Relaxed structures from a DFT study of Ni on Al's site in ScAl7N8 (Cm)

They can include metastable forms and reference structures, such as a clean host or a free molecule. Learned potentials proposed many of the starting structures, and made any amorphous part.

A periodic cell (Al27N32NiSc4, charge +3), relaxed in r2SCAN with forces of up to 0.14 eV/Å left:
64
Lattice="-5.0116 6.3218 5.4805 5.0116 6.3218 -5.4805 -5.0257 6.3218 -5.484" pbc="T T T"
Al 0.016 11.057 -8.21
N -0.621 9.496 -7.406
Al -2.507 9.473 -7.323
Al -2.429 12.642 -7.295
N -0.518 12.642 -7.306
Ni 0.027 6.32 -5.474
N 1.954 6.32 -5.476
Al -4.979 9.483 -5.463
N -3.005 9.466 -5.462
Sc -0.039 9.469 -5.477
N 2.033 9.488 -5.484
N -2.984 12.642 -5.487
Al -4.979 15.801 -5.462
N -3.005 15.818 -5.462
Al -2.468 11.084 -4.55
N -0.579 7.661 -4.484
Al -2.564 7.857 -4.545
N -5.615 7.995 -4.505
Al 2.546 7.969 -4.515
N -5.611 10.963 -4.48
N -0.577 11.149 -4.504
Al -2.468 14.2 -4.55
N -5.611 14.321 -4.48
N -5.615 17.289 -4.504
N -3.075 4.731 -2.736
N 1.956 4.75 -2.718
Al 0.085 4.765 -2.668
Al -4.995 7.905 -2.73
N -3.075 7.91 -2.736
Al 0.085 7.874 -2.667
N 1.956 7.892 -2.718
Al -4.955 10.985 -2.745
N -3.073 11.037 -2.736
Al 0.03 11.076 -2.74
N -3.073 14.247 -2.736
Al -4.956 14.3 -2.745
N -0.633 6.32 -1.967
N -0.652 12.642 -1.951
N -5.632 9.466 -1.926
Al -2.531 12.642 -1.911
Al -2.449 3.167 -1.827
N -0.521 3.171 -1.838
Al -2.533 6.32 -1.844
Al -7.518 9.489 -1.842
Al -2.448 9.474 -1.827
N -0.52 9.469 -1.837
Al -7.513 12.642 -1.823
N -5.516 12.642 -1.806
Al -4.962 6.32 0.019
N -3.009 6.32 0.011
Sc -0.042 6.32 0.005
Sc -5.05 9.493 0.004
N -2.979 9.474 -0.004
N -8.01 12.642 -0.018
Sc -0.031 12.642 -0.017
Al -2.481 4.73 0.943
Al -2.481 7.91 0.943
Al -7.576 11.105 0.936
N -5.588 7.813 0.977
Al -2.466 10.993 0.966
N -5.591 11.301 0.996
Al -4.982 7.886 2.74
N -3.064 4.756 2.762
N -3.065 7.884 2.762

A periodic cell (Al27N32NiSc4, charge -3), relaxed in r2SCAN with forces of up to 0.30 eV/Å left:
64
Lattice="-5.0116 6.3218 5.4805 5.0116 6.3218 -5.4805 -5.0257 6.3218 -5.484" pbc="T T T"
Al 0.02 11.029 -8.186
N -0.667 9.476 -7.425
Al -2.536 9.472 -7.32
Al -2.454 12.642 -7.314
N -0.544 12.642 -7.307
Al -2.535 15.812 -7.32
Sc 0.011 9.318 -5.494
N -3.062 9.482 -5.479
N 2.103 9.482 -5.47
N -2.932 12.642 -5.481
N -3.061 15.802 -5.479
N 2.411 6.32 -5.423
Al -4.991 9.484 -5.448
Sc -5.009 12.642 -5.431
Al -4.991 15.8 -5.448
Al -2.441 11.049 -4.556
Al -2.441 14.235 -4.555
Al -2.507 7.851 -4.542
Al 2.574 7.919 -4.52
N -5.607 10.959 -4.496
N -0.565 11.113 -4.55
N -5.607 14.324 -4.496
N -0.692 7.849 -4.403
N -5.567 8.041 -4.448
N -5.567 17.243 -4.448
N -3.07 11.026 -2.758
Al 0.005 11.069 -2.772
N -3.07 14.259 -2.758
N -3.1 4.733 -2.684
Al 0.005 4.776 -2.742
N 1.927 4.752 -2.712
Al -4.991 7.933 -2.706
N -3.099 7.908 -2.685
Al 0.005 7.864 -2.742
N 1.927 7.889 -2.712
Al -5.002 11.072 -2.697
Al -5.002 14.212 -2.697
N -5.683 12.642 -2.025
N -0.647 12.642 -2.034
N -0.624 6.32 -1.872
N -5.678 9.486 -1.944
N -0.526 3.149 -1.805
Al -2.434 3.158 -1.82
Al -2.506 6.32 -1.82
Al -2.433 9.483 -1.82
N -0.526 9.492 -1.805
Al -7.51 12.642 -1.814
Al -2.577 12.642 -1.817
Ni -4.645 12.642 -0.191
Al -4.99 6.32 0.023
N -3.035 6.32 0.031
N -2.909 9.48 0.01
Sc -5 9.644 -0.013
N -8.105 12.642 -0.011
Sc -0.218 12.642 -0.017
N -5.576 7.849 0.931
Al -7.518 11.112 0.939
Al -2.461 4.723 0.954
Al -2.461 7.918 0.954
Al -2.438 11.043 0.96
N -5.703 11.113 1.077
N -3.113 4.733 2.743
Al -5.006 7.893 2.709
N -3.113 7.907 2.743

A periodic cell (Al27N32NiSc4, charge -1, net moment 2 μB), relaxed in HSE06:
64
Lattice="-5.0116 6.3218 5.4805 5.0116 6.3218 -5.4805 -5.0257 6.3218 -5.484" pbc="T T T"
Al 0.014 11.04 -8.202
N -0.639 9.474 -7.415
Al -2.521 9.477 -7.327
Al -2.453 12.642 -7.304
N -0.539 12.642 -7.299
Al -2.522 15.806 -7.327
N 2.135 6.32 -5.475
Sc -0.016 9.433 -5.475
Al -4.989 9.468 -5.457
N -3.043 9.48 -5.471
N 2.056 9.473 -5.479
Sc -5.027 12.642 -5.456
N -2.959 12.642 -5.477
Al -4.99 15.815 -5.458
N -3.043 15.804 -5.471
Al -2.48 7.88 -4.524
Al 2.554 7.905 -4.536
N -5.589 7.992 -4.482
N -5.607 10.951 -4.522
Al -2.46 11.068 -4.545
N -0.577 11.138 -4.517
Al -2.46 14.216 -4.545
N -5.608 14.333 -4.522
N -5.588 17.291 -4.483
N -0.631 7.869 -4.417
Al -4.998 11.039 -2.759
Al -4.997 14.244 -2.759
N -3.096 4.73 -2.702
Al 0.023 4.761 -2.715
N 1.939 4.754 -2.716
Al -4.998 7.923 -2.721
N -3.096 7.91 -2.702
Al 0.022 7.879 -2.715
N 1.938 7.886 -2.716
N -3.079 11.042 -2.738
Al 0.022 11.074 -2.75
N -3.078 14.242 -2.739
N -5.577 12.642 -1.992
N -0.611 12.642 -1.965
N -0.623 6.32 -1.891
N -5.652 9.488 -1.933
N -0.524 3.145 -1.809
Al -2.439 3.156 -1.822
Al -2.509 6.32 -1.828
Al -2.441 9.484 -1.822
N -0.525 9.496 -1.81
Al -7.459 12.642 -1.846
Al -2.505 12.642 -1.848
Al -4.987 6.321 0.026
N -3.034 6.32 0.028
Sc -5.028 9.529 0.006
N -2.955 9.49 0.002
N -7.994 12.642 -0.012
Ni -4.997 12.642 -0.031
Sc -0.048 12.642 -0.01
Al -2.464 4.714 0.943
Al -2.464 7.926 0.942
Al -2.457 11.058 0.944
N -5.589 7.824 0.964
Al -7.491 11.083 0.957
N -5.642 11.094 1.063
N -3.087 4.746 2.748
Al -4.989 7.888 2.731
N -3.087 7.895 2.748

A periodic cell (Al27N32NiSc4, charge -2, net moment 1 μB), relaxed in HSE06 with forces of up to 0.12 eV/Å left:
64
Lattice="-5.0116 6.3218 5.4805 5.0116 6.3218 -5.4805 -5.0257 6.3218 -5.484" pbc="T T T"
Al 0.01 11.034 -8.187
N -0.652 9.47 -7.417
Al -2.527 9.476 -7.327
Al -2.458 12.642 -7.306
N -0.547 12.642 -7.3
Al -2.529 15.808 -7.328
N 2.278 6.32 -5.478
Sc -0.009 9.372 -5.479
Al -4.988 9.468 -5.451
N -3.051 9.476 -5.475
N 2.072 9.467 -5.476
N -2.947 12.642 -5.473
Al -4.988 15.816 -5.452
N -3.051 15.808 -5.475
Sc -5.018 12.642 -5.434
Al -2.446 11.054 -4.552
Al -2.446 14.23 -4.552
Al -2.496 7.862 -4.523
Al 2.569 7.904 -4.534
N -5.573 8.004 -4.465
N -5.607 10.948 -4.52
N -0.567 11.122 -4.538
N -5.607 14.336 -4.52
N -5.573 17.28 -4.465
N -0.676 7.892 -4.386
Al 0.022 11.068 -2.768
N -3.107 4.731 -2.686
Al 0.006 4.764 -2.717
N 1.929 4.756 -2.716
Al -5.002 7.928 -2.706
N -3.107 7.909 -2.686
Al 0.006 7.877 -2.717
N 1.929 7.884 -2.716
N -3.074 11.037 -2.747
Al -5.004 11.052 -2.741
Al -5.003 14.231 -2.741
N -3.074 14.247 -2.746
N -5.608 12.642 -2.034
N -0.61 12.642 -2.007
N -0.62 6.32 -1.864
N -5.665 9.492 -1.936
Al -2.508 12.642 -1.853
N -0.523 3.139 -1.8
Al -2.436 3.157 -1.821
Al -2.507 6.32 -1.822
Al -2.437 9.483 -1.821
N -0.524 9.502 -1.8
Al -7.464 12.642 -1.834
Ni -4.875 12.642 -0.085
Al -4.987 6.32 0.023
N -3.033 6.32 0.031
N -2.94 9.495 0.004
Sc -5.021 9.591 0.001
N -8.055 12.642 -0.017
Sc -0.122 12.642 -0.022
Al -2.464 4.711 0.943
N -5.578 7.841 0.942
Al -2.463 7.929 0.943
Al -2.443 11.058 0.946
Al -7.508 11.101 0.957
N -5.688 11.07 1.094
N -3.093 4.74 2.743
Al -4.989 7.894 2.713
N -3.092 7.9 2.743

A periodic cell (Al27N32NiSc4, charge -3), relaxed in HSE06 with forces of up to 0.19 eV/Å left:
64
Lattice="-5.0116 6.3218 5.4805 5.0116 6.3218 -5.4805 -5.0257 6.3218 -5.484" pbc="T T T"
Al 0.011 11.027 -8.197
N -0.615 9.453 -7.416
Al -2.487 9.455 -7.319
Al -2.419 12.635 -7.299
N -0.514 12.645 -7.299
N 2.432 6.394 -5.519
Sc 0.014 9.37 -5.478
Al -4.942 9.461 -5.459
N -3.008 9.464 -5.47
N 2.092 9.472 -5.476
N -2.91 12.644 -5.467
Al -5.002 15.818 -5.471
N -3.069 15.799 -5.486
Sc -4.98 12.634 -5.435
Ni 0.506 5.952 -5.102
Al -2.415 11.048 -4.555
N -0.537 11.125 -4.551
Al -2.412 14.25 -4.565
Al -2.445 7.825 -4.549
Al 2.619 7.935 -4.523
N -5.568 10.934 -4.529
N -5.567 14.328 -4.537
N -5.582 17.274 -4.469
N -0.62 7.854 -4.42
N -5.528 8.026 -4.446
Al 0.054 7.848 -2.751
N -3.039 11.03 -2.752
Al 0.065 11.062 -2.781
Al -4.98 14.22 -2.762
N -3.044 14.253 -2.76
N -3.113 4.725 -2.675
N 1.989 4.733 -2.664
Al 0.058 4.783 -2.745
Al -4.955 7.934 -2.7
N -3.061 7.889 -2.706
N 1.98 7.884 -2.708
Al -4.978 11.064 -2.735
N -5.606 12.648 -2.101
N -0.573 12.637 -2.049
N -0.593 6.319 -1.864
N -5.624 9.494 -1.921
Al -2.471 12.649 -1.886
N -0.492 3.138 -1.802
Al -2.407 3.16 -1.825
Al -2.48 6.306 -1.824
Al -7.503 9.486 -1.831
Al -2.39 9.461 -1.842
N -0.485 9.491 -1.836
Al -7.424 12.637 -1.829
Al -4.958 6.336 0.023
N -3.004 6.305 0.03
N -2.851 9.433 -0.027
Sc -4.929 9.668 0.004
N -8.079 12.639 -0.032
Sc -0.186 12.647 -0.03
Al -2.424 4.709 0.944
N -5.543 7.87 0.925
Al -2.418 7.906 0.94
Al -7.565 11.096 0.943
Al -2.515 11.072 0.914
N -5.785 11.047 1.136
N -3.057 4.725 2.737
Al -4.954 7.899 2.698
N -3.063 7.899 2.735

A periodic cell (Al27N32NiSc4, charge +5), relaxed in HSE06 with forces of up to 0.29 eV/Å left:
64
Lattice="-5.0116 6.3218 5.4805 5.0116 6.3218 -5.4805 -5.0257 6.3218 -5.484" pbc="T T T"
Al 0.04 11.037 -8.056
N -0.654 9.446 -7.38
Al -2.52 9.366 -7.25
Al -2.437 12.646 -7.267
N -0.559 12.617 -7.27
Al -2.535 15.818 -7.293
N -3.092 9.435 -5.459
N 2.023 9.442 -5.482
N -3.017 12.629 -5.472
Al -4.986 15.73 -5.522
N -3.034 15.802 -5.47
Sc -0.057 9.411 -5.427
Al -5 9.458 -5.432
Sc -5.091 12.655 -5.386
N 1.983 6.348 -5.284
Al -2.504 11.025 -4.605
Al -2.481 14.215 -4.603
N -5.66 10.917 -4.526
N -0.629 11.129 -4.517
N -5.701 14.37 -4.498
N -5.352 17.317 -4.485
Al -2.579 7.939 -4.411
N -5.554 7.955 -4.45
N -0.74 7.785 -4.348
Al 2.698 8.242 -4.3
Al -5.024 10.971 -2.786
N -3.116 10.996 -2.767
Al -0.01 11.008 -2.766
Al -5.039 14.233 -2.757
N -3.118 14.231 -2.777
N -3.072 4.702 -2.667
N 1.976 4.697 -2.708
Al 0.014 7.846 -2.671
N 1.929 7.881 -2.677
Al -4.988 7.877 -2.631
N -3.122 7.889 -2.637
Al 0.171 4.713 -2.335
Al -2.41 12.612 -2.326
Al -7.563 12.581 -2.004
N -5.7 12.556 -2.043
N -0.635 12.632 -1.97
N -0.605 6.261 -1.893
N -5.648 9.459 -1.86
Al -2.459 3.116 -1.815
N -0.544 3.11 -1.824
Al -2.508 6.302 -1.811
Al -2.471 9.468 -1.801
N -0.56 9.454 -1.811
Ni -5.813 12.74 -0.137
Al -5.01 6.319 0.036
N -3.063 6.3 0.015
N -3.022 9.53 0.033
Sc -5.111 9.624 0.036
N -7.814 12.623 -0.022
N -4.13 12.614 0.021
Al -2.517 4.728 0.912
N -5.602 7.892 0.925
Al -2.557 7.872 0.915
Al -8.093 11.034 0.986
Al -2.149 10.615 1.205
N -3.143 4.677 2.717
Al -4.996 7.894 2.688
N -3.127 7.874 2.735
Sc -4.973 6.397 5.399

A periodic cell (Al27N32NiSc4, charge +1, net moment 4 μB), relaxed in HSE06 with forces of up to 0.19 eV/Å left:
64
Lattice="-5.0116 6.3218 5.4805 5.0116 6.3218 -5.4805 -5.0257 6.3218 -5.484" pbc="T T T"
Al 0.01 11.039 -8.207
N -0.628 9.473 -7.406
Al -2.512 9.468 -7.321
Al -2.436 12.642 -7.303
N -0.527 12.642 -7.306
N -2.977 6.32 -5.479
Ni 0.054 6.32 -5.461
N 2.019 6.32 -5.458
Al -4.99 9.48 -5.452
N -3.031 9.477 -5.466
Sc -0.021 9.453 -5.48
N 2.042 9.479 -5.478
N -2.982 12.642 -5.487
Al -4.99 15.804 -5.451
N -3.031 15.807 -5.466
Al -2.527 7.883 -4.532
Al 2.559 7.931 -4.53
N -5.598 7.993 -4.494
N -5.601 10.983 -4.511
Al -2.468 11.078 -4.545
N -0.576 11.138 -4.511
Al -2.468 14.206 -4.545
N -5.601 14.301 -4.512
N -5.598 17.291 -4.494
N -0.614 7.773 -4.446
N -3.094 4.718 -2.722
Al 0.064 4.719 -2.706
N 1.949 4.747 -2.716
Al -5.001 7.924 -2.727
N -3.094 7.922 -2.722
Al 0.063 7.922 -2.706
N 1.949 7.893 -2.716
Al -4.984 11.039 -2.746
N -3.076 11.046 -2.734
Al 0.028 11.085 -2.741
Al -4.984 14.246 -2.746
N -3.076 14.238 -2.734
N -0.648 6.32 -2.014
Al -2.56 6.32 -1.86
N -5.639 9.489 -1.925
N -5.544 12.642 -1.851
Al -2.516 12.642 -1.862
N -0.631 12.642 -1.943
Al -2.447 3.155 -1.824
N -0.524 3.153 -1.818
Al -7.523 9.494 -1.841
Al -2.447 9.486 -1.824
N -0.524 9.487 -1.818
Al -7.463 12.642 -1.827
Al -4.979 6.32 0.021
N -3.015 6.32 0.005
Sc -0.02 6.32 -0.024
Sc -5.033 9.51 0.001
N -2.97 9.484 0.002
Sc -0.023 12.642 -0.008
Al -2.468 4.724 0.942
Al -2.468 7.916 0.942
Al -7.538 11.079 0.948
N -5.588 7.824 0.969
Al -2.452 11.031 0.95
N -5.625 11.189 1.034
Al -4.983 7.877 2.74
N -3.072 4.756 2.756
N -3.072 7.884 2.756

A periodic cell (Al27N32NiSc4, charge +3, net moment 2 μB), relaxed in HSE06 with forces of up to 0.59 eV/Å left:
64
Lattice="-5.0116 6.3218 5.4805 5.0116 6.3218 -5.4805 -5.0257 6.3218 -5.484" pbc="T T T"
Al -0.011 11.036 -8.085
N -0.644 9.447 -7.374
Al -2.508 9.403 -7.282
N -0.55 12.639 -7.274
Al -2.433 12.659 -7.266
Al -2.524 15.799 -7.316
N 2.034 9.438 -5.486
N -3.095 9.475 -5.459
N -3 12.649 -5.473
N -3.069 15.781 -5.48
Sc -0.034 9.437 -5.435
Al -5.028 9.469 -5.419
Sc -5.072 12.647 -5.419
Al -2.493 11.078 -4.553
Al -2.46 14.215 -4.557
N -5.621 7.969 -4.467
Al -2.572 7.952 -4.452
Al 2.548 7.966 -4.475
N -5.642 10.943 -4.497
N -0.612 11.159 -4.519
N -5.647 14.324 -4.487
N -5.366 17.315 -4.498
N -0.711 7.821 -4.399
Al -5.007 11.013 -2.752
Al -0.015 11.045 -2.76
N -3.103 4.708 -2.677
N 2.012 4.711 -2.706
Al -5.018 7.907 -2.672
N -3.129 7.894 -2.672
Al 0.032 7.85 -2.711
N 1.934 7.871 -2.706
N -3.101 11.026 -2.73
Al -5.008 14.238 -2.742
N -3.095 14.222 -2.738
Al 0.201 4.734 -2.384
Al -7.557 12.604 -1.972
N -5.671 12.608 -1.977
Al -2.511 12.623 -1.956
N -0.647 12.649 -1.97
N -0.614 6.266 -1.932
Al -2.467 3.132 -1.821
N -0.54 3.149 -1.835
Al -2.522 6.303 -1.824
N -0.553 9.45 -1.837
N -5.631 9.487 -1.848
Al -2.459 9.464 -1.824
Ni -5.784 12.736 -0.097
N -3.038 6.304 0.022
Al -4.99 6.351 0.04
Al -0.013 9.402 -0.031
N -2.929 9.481 0.019
Sc -4.977 9.682 0.036
N -7.888 12.622 -0.011
N -2.943 12.549 0.066
N -4.18 12.023 0.216
Al -2.502 4.699 0.93
N -5.575 7.934 0.924
Al -2.5 7.889 0.94
Al -2.293 10.926 1.014
Al -8.17 11.015 0.971
N -3.132 4.696 2.733
Al -5.008 7.895 2.697
N -3.124 7.884 2.742
Sc -5.02 6.403 5.409

A periodic cell (Al27N32NiSc4, charge +3), relaxed in HSE06 with forces of up to 0.42 eV/Å left:
64
Lattice="-5.0116 6.3218 5.4805 5.0116 6.3218 -5.4805 -5.0257 6.3218 -5.484" pbc="T T T"
Al -0.008 11.044 -8.084
N -0.647 9.458 -7.383
Al -2.511 9.405 -7.28
N -0.552 12.645 -7.275
Al -2.436 12.658 -7.269
Al -2.528 15.799 -7.317
N 2.037 9.437 -5.484
N -3.096 9.47 -5.46
N -3.004 12.642 -5.474
N -3.064 15.774 -5.48
Sc -0.035 9.44 -5.446
Al -5.025 9.471 -5.419
Sc -5.077 12.649 -5.424
Al -2.494 11.071 -4.553
Al -2.465 14.207 -4.558
Al -2.562 7.94 -4.459
N -5.617 7.969 -4.468
Al 2.559 7.975 -4.468
N -5.643 10.947 -4.497
N -0.612 11.158 -4.518
N -5.652 14.328 -4.491
N -5.362 17.309 -4.499
N -0.713 7.834 -4.414
Al -0.015 11.047 -2.759
N -3.104 4.707 -2.678
N 2.011 4.712 -2.707
Al -5.013 7.911 -2.673
N -3.126 7.895 -2.675
Al 0.021 7.851 -2.721
N 1.929 7.87 -2.71
Al -5.015 11.022 -2.749
N -3.108 11.032 -2.728
Al -5.013 14.245 -2.743
N -3.097 14.226 -2.738
Al 0.198 4.737 -2.396
Al -7.551 12.607 -1.954
N -5.675 12.629 -1.98
Al -2.506 12.625 -1.966
N -0.648 12.65 -1.965
N -0.618 6.268 -1.938
Al -2.466 3.135 -1.819
N -0.541 3.15 -1.838
Al -2.524 6.304 -1.827
N -5.635 9.489 -1.848
Al -2.468 9.467 -1.823
N -0.559 9.454 -1.839
Ni -5.736 12.684 -0.08
Al -4.991 6.349 0.039
N -3.038 6.303 0.02
Al -0.005 9.398 -0.038
N -2.942 9.483 0.023
Sc -4.996 9.671 0.038
N -7.89 12.614 -0.007
N -2.936 12.534 0.071
N -4.159 12.047 0.241
Al -2.503 4.702 0.933
N -5.581 7.928 0.926
Al -2.507 7.887 0.943
Al -2.278 10.906 1.026
Al -8.175 11.015 0.966
N -3.13 4.701 2.737
Al -5.008 7.894 2.697
N -3.127 7.883 2.748
Sc -5.011 6.399 5.411

A periodic cell (Al27N32NiSc4, charge +2, net moment 3 μB), relaxed in HSE06:
64
Lattice="-5.0116 6.3218 5.4805 5.0116 6.3218 -5.4805 -5.0257 6.3218 -5.484" pbc="T T T"
Al 0 11.044 -8.214
N -0.629 9.477 -7.417
Al -2.51 9.461 -7.315
Al -2.425 12.642 -7.298
N -0.518 12.642 -7.298
N -2.92 6.32 -5.474
Ni -0.019 6.32 -5.455
N 1.97 6.32 -5.471
Al -4.993 9.476 -5.452
N -3.027 9.468 -5.462
Sc -0.018 9.476 -5.49
N 2.043 9.489 -5.478
N -2.994 12.642 -5.491
Al -4.993 15.808 -5.453
N -3.027 15.816 -5.462
Al -2.503 7.891 -4.524
N -5.62 7.972 -4.508
Al 2.542 7.963 -4.514
N -5.598 10.988 -4.516
Al -2.474 11.077 -4.547
N -0.582 11.145 -4.502
Al -2.474 14.207 -4.547
N -5.598 14.297 -4.516
N -5.62 17.311 -4.508
N -0.579 7.802 -4.437
Al -4.971 11.022 -2.754
Al -4.971 14.262 -2.754
N -3.1 4.72 -2.73
Al 0.082 4.69 -2.705
N 1.954 4.745 -2.707
Al -5.012 7.919 -2.733
N -3.1 7.92 -2.73
N 1.954 7.895 -2.707
Al 0.082 7.951 -2.705
N -3.075 11.04 -2.737
Al 0.019 11.086 -2.735
N -3.074 14.245 -2.737
N -0.669 6.32 -2.054
Al -2.605 6.32 -1.861
N -5.641 9.486 -1.936
Al -2.533 12.642 -1.9
N -0.647 12.642 -1.911
Al -2.448 3.158 -1.825
N -0.524 3.154 -1.813
Al -7.522 9.502 -1.835
Al -2.449 9.482 -1.825
N -0.525 9.487 -1.813
Al -7.455 12.642 -1.827
N -5.507 12.642 -1.847
Al -4.978 6.32 0.031
N -3.007 6.32 0.004
Sc -0.026 6.32 -0.03
Sc -5.029 9.486 -0.01
N -2.969 9.473 0.003
Sc -9.998 12.642 -0.008
Al -2.468 4.73 0.946
Al -2.468 7.91 0.946
N -5.594 7.817 0.978
Al -2.469 11 0.966
Al -7.514 11.071 0.956
N -5.591 11.16 1.043
Al -4.992 7.876 2.745
N -3.072 4.766 2.762
N -3.072 7.875 2.762

A periodic cell (Al27N32NiSc4, charge +4, net moment 1 μB), relaxed in DD-RSH-CAM with forces of up to 0.21 eV/Å left:
64
Lattice="-5.0116 6.3218 5.4805 5.0116 6.3218 -5.4805 -5.0257 6.3218 -5.484" pbc="T T T"
Al 0.015 11.041 -8.056
N -0.659 9.451 -7.394
Al -2.516 9.372 -7.263
N -0.558 12.64 -7.271
Al -2.437 12.654 -7.267
Ni -0.786 6.454 -5.587
N 2.037 9.447 -5.489
N -3.108 9.452 -5.468
N -3.008 12.641 -5.475
N -3.058 15.799 -5.486
Sc -0.037 9.446 -5.445
Al -5.02 9.461 -5.408
Sc -5.083 12.66 -5.414
N 2.055 6.197 -5.131
Al -2.499 11.036 -4.606
Al -2.476 14.233 -4.609
N -5.653 10.937 -4.521
N -0.629 11.161 -4.519
N -5.67 14.357 -4.513
N -5.343 17.307 -4.482
Al -2.571 7.949 -4.432
N -0.725 7.894 -4.375
N -5.601 7.971 -4.444
Al 2.62 8.131 -4.376
Al -5.033 11.024 -2.775
N -3.118 11.008 -2.771
Al -0.011 11.025 -2.772
Al -5.039 14.241 -2.769
N -3.111 14.245 -2.786
N -3.096 4.703 -2.669
N 1.993 4.682 -2.684
Al -5.002 7.909 -2.65
N -3.127 7.897 -2.651
Al 0.009 7.864 -2.711
N 1.926 7.882 -2.687
Al 0.194 4.707 -2.32
Al -2.44 12.625 -2.305
Al -7.548 12.596 -1.985
N -5.674 12.621 -2.043
N -0.662 12.642 -1.978
N -0.608 6.26 -1.933
N -5.643 9.496 -1.854
Al -2.461 3.127 -1.822
N -0.546 3.119 -1.822
Al -2.517 6.302 -1.827
Al -7.543 9.499 -1.827
Al -2.458 9.469 -1.818
N -0.558 9.464 -1.823
Sc -0.014 0.083 -0.073
Al -5 6.337 0.04
N -3.049 6.304 0.011
Al 0.015 9.404 -0.049
N -2.954 9.492 0.032
Sc -5.012 9.617 0.033
N -7.919 12.615 -0.005
N -4.035 12.101 0.238
Al -2.505 4.722 0.913
N -5.597 7.911 0.924
Al -2.514 7.871 0.925
Al -8.201 11.025 0.979
Al -2.189 10.737 1.146
N -3.137 4.693 2.715
Al -4.999 7.895 2.691
N -3.13 7.875 2.732

A periodic cell (Al27N32NiSc4, charge +3), relaxed in DD-RSH-CAM with forces of up to 0.32 eV/Å left:
64
Lattice="-5.0116 6.3218 5.4805 5.0116 6.3218 -5.4805 -5.0257 6.3218 -5.484" pbc="T T T"
Al 0.005 11.03 -8.081
N -0.65 9.443 -7.382
Al -2.513 9.384 -7.274
N -0.554 12.628 -7.272
Al -2.434 12.652 -7.266
Al -2.525 15.802 -7.319
Ni -0.734 6.466 -5.603
N 2.026 9.443 -5.488
N -3.099 9.454 -5.46
N -2.995 12.646 -5.467
N -3.057 15.799 -5.483
Sc -0.047 9.42 -5.428
Al -5.025 9.451 -5.417
Sc -5.072 12.652 -5.4
N 2.028 6.201 -5.183
Al -2.49 11.049 -4.585
Al -2.459 14.233 -4.589
N -5.619 7.956 -4.461
Al 2.564 8.016 -4.452
N -5.65 10.925 -4.526
N -0.617 11.159 -4.518
N -5.659 14.346 -4.503
N -5.357 17.324 -4.491
Al -2.552 7.941 -4.429
N -0.722 7.854 -4.343
Al -5.03 11.004 -2.78
N -3.111 11.009 -2.756
Al -0.014 11.029 -2.765
Al -5.04 14.223 -2.753
N -3.111 14.232 -2.765
N -3.092 4.705 -2.673
N 1.994 4.692 -2.684
Al -5.019 7.901 -2.663
N -3.137 7.891 -2.655
Al 0.017 7.856 -2.694
N 1.932 7.871 -2.696
Al 0.189 4.722 -2.347
Al -2.479 12.622 -2.167
N -5.672 12.581 -2.058
Al -7.529 12.59 -1.977
N -0.667 12.644 -1.973
N -0.61 6.263 -1.903
N -5.638 9.484 -1.861
Al -2.469 3.125 -1.817
N -0.548 3.129 -1.83
Al -2.518 6.304 -1.816
Al -2.458 9.46 -1.815
N -0.556 9.463 -1.813
N -3.043 6.304 0.026
Al -4.996 6.351 0.041
Al 0.005 9.418 -0.024
N -2.942 9.494 0.026
Sc -4.99 9.701 0.018
N -7.874 12.634 -0.017
N -4.16 12.134 0.178
Al -2.506 4.702 0.924
N -5.581 7.943 0.919
Al -2.508 7.891 0.934
Al -8.135 11.038 0.969
Al -2.255 10.871 1.068
N -3.139 4.691 2.727
Al -5.002 7.897 2.687
N -3.128 7.87 2.742
Sc -4.995 6.409 5.402

A periodic cell (Al27N32NiSc4, charge +3), relaxed in DD-RSH-CAM with forces of up to 0.47 eV/Å left:
64
Lattice="-5.0116 6.3218 5.4805 5.0116 6.3218 -5.4805 -5.0257 6.3218 -5.484" pbc="T T T"
Al -0.009 11.039 -8.068
N -0.655 9.45 -7.381
Al -2.512 9.391 -7.271
N -0.558 12.645 -7.272
Al -2.438 12.661 -7.265
Al -2.531 15.806 -7.316
N 2.039 9.429 -5.478
N -3.106 9.473 -5.459
N -3.005 12.645 -5.474
N -3.066 15.781 -5.48
Sc -0.037 9.448 -5.439
Al -5.026 9.466 -5.409
Sc -5.078 12.653 -5.415
Al -2.495 11.07 -4.558
Al -2.467 14.214 -4.563
N -5.612 7.971 -4.457
N -5.646 10.94 -4.509
N -0.62 11.165 -4.521
N -5.653 14.342 -4.504
N -5.357 17.306 -4.485
N -0.726 7.89 -4.387
Al -2.569 7.953 -4.442
Al 2.572 7.996 -4.443
Al -5.023 11.035 -2.76
Al -0.016 11.045 -2.767
Al -5.023 14.24 -2.757
N -3.11 4.704 -2.67
N 2 4.703 -2.7
Al -5.015 7.914 -2.667
N -3.133 7.895 -2.661
Al 0.013 7.862 -2.724
N 1.927 7.873 -2.698
N -3.109 11.027 -2.734
N -3.1 14.224 -2.746
Al 0.198 4.725 -2.345
Al -7.559 12.604 -1.976
N -5.69 12.63 -2.036
Al -2.488 12.624 -2.007
N -0.638 12.651 -1.981
N -0.616 6.267 -1.934
N -5.638 9.497 -1.852
Al -2.472 3.127 -1.816
N -0.549 3.138 -1.829
Al -2.524 6.301 -1.823
Al -2.458 9.468 -1.824
N -0.557 9.462 -1.829
Ni -5.781 12.739 -0.1
Al -4.994 6.347 0.041
N -3.038 6.298 0.024
Al -0.002 9.403 -0.041
N -2.932 9.474 0.025
Sc -4.982 9.648 0.026
N -7.923 12.612 0
N -2.868 12.537 0.075
N -4.038 12.003 0.193
Al -2.5 4.696 0.93
N -5.583 7.928 0.92
Al -2.499 7.879 0.941
Al -8.204 11.014 0.974
Al -2.257 10.859 1.061
N -3.138 4.696 2.728
Al -5.007 7.895 2.691
N -3.131 7.885 2.739
Sc -5.034 6.402 5.406
